Formula  Case  Theory  Remark  Rise in G at 25 °C evaluated between the same two points as the ωB97M-V barrier [kJ mol⁻¹]
breaking of the Ga-O bond in a cluster model of Ga2O3, Ga(OH)F(H2O)-OGa(OH)2(H2O), by aqueous H2O2 along a pathway that preserves the latter's O-O bond  3 further explicit waters, etchant at 1 mol/L, a path on which the metal first binds the new group  B3LYP-D4/C-PCM  this method missed its lab check; the metal has fewer neighbors than in many solids, so may react far more easily than its film; the metal may hold too few waters; ωB97M-V's barriers on metals are below measured ones; forms with a further bridge, which can be much lower, were left out  33.4
hydrolysis of the Si–O bond in SiF3-OSn(OH)3 (tin silicate cluster model) by water in aqueous solution  3 further explicit waters, in pure water, associative path  B3LYP-D4/C-PCM  this method missed its lab check; the metal has fewer neighbors than in many solids, so may react far more easily than its film; the metal may hold too few waters; forms with a further bridge, which can be much lower, were left out  38.5